First-principles data

According to DFT-PBE, antifluorite Rb₂S (+0.75% [001] uniaxial strain) (remark: doubtful) has a hole mass (harmonic mean over directions) of 2.709 m_e.

According to r2SCAN+D3(BJ), CdCl2-type CdBr2 (R-3m) (remark: doubtful) has a hole mass (harmonic mean over directions) of 1.225 m_e.

According to DFT-PBE, rocksalt MgSe has a hole mass (harmonic mean over directions) of 0.347 m_e, a shear modulus (Hill average) of 41.60 GPa, a Young's modulus (Hill average) of 101.7 GPa, an elastic constant C11 of 115.0 GPa and an elastic constant C12 of 33.89 GPa.

At the PBEsol+U level, ZnO shows a hole mass (harmonic mean over directions) of 0.494 m_e. Experimentally, it has a hole mass of 0.59 m_e (wurtzite, single value).

According to mBJ, YScGa2N4 (P4mm) (remark: doubtful) has a hole mass (harmonic mean over directions) of 0.767 m_e.

At the DFT (LDA) level, SiGe (P-6m2) shows a hole mass (harmonic mean over directions) of 0.187 m_e.

At the DFT-PBEsol level, Ca₃PbTe₄ (Pm-3m) shows a hole mass (harmonic mean over directions) of 0.139 m_e, a shear modulus (Hill average) of 23.95 GPa, a Young's modulus (Hill average) of 60.17 GPa, a highest zone-centre vibration of the computed cell of 161.1 cm⁻¹, a Poisson's ratio (Hill average) of 0.256 and a longitudinal speed of sound in a polycrystal of 3.669 km/s.

At the DFT-PBEsol level, NaCl-type SrSe (+1.5% uniaxial deformation along [001], cell otherwise fixed) shows a hole mass (harmonic mean over directions) of 0.407 m_e, an energy relative to the unstrained cell of 1.993 meV/atom and a uniaxial stress, positive in tension of 1.454 GPa.

According to revPBE, cubic diamond (C) (-2% (001) biaxial strain) has a hole mass (harmonic mean over directions) of 0.332 m_e. Experiment gives C (diamond, Fd-3m) a hole mass of 1.1 m_e (single crystal, 1e+16 carriers per cm³, 300 K, type IIb, p-type, optical).

According to DFT-PBEsol, CaO has a hole mass (harmonic mean over directions) of 0.816 m_e.

At the PBE+D3(BJ) level, ZnSe shows a hole mass (harmonic mean over directions) of 0.227 m_e. When ZnSe (F-43m) is measured, the hole mass is 0.6 m_e (zincblende).

At the DFT-PBEsol level, famatinite-type InGa3P4 (I-42m) shows a hole mass (harmonic mean over directions) of 0.200 m_e, a shear modulus (Hill average) of 46.48 GPa, a Young's modulus (Hill average) of 116.7 GPa, an elastic constant C11 of 122.3 GPa and an elastic constant C12 of 57.92 GPa.

At the DFT-PBEsol level, ordered Na₁.₇₅Li₀.₂₅Se (P-43m) (remark: doubtful) shows a hole mass (harmonic mean over directions) of 0.728 m_e.

At the BLYP level, CaZn₂P₂ (P-3m1) (-2% [0001] uniaxial strain) shows a hole mass (harmonic mean over directions) of 0.254 m_e, an energy relative to the unstrained cell of 2.921 meV/atom and a uniaxial stress, positive in tension of -2.211 GPa.

According to SCAN, ordered Sc₀.₅In₀.₅N (P4/mmm) (remark: doubtful) has a hole mass (harmonic mean over directions) of 0.515 m_e.

At the DFT-PBEsol level, ScYAlN3 (P3m1) (remark: doubtful: the gap is so narrow that the bands may be inverted) shows a hole mass (harmonic mean over directions) of 0.418 m_e.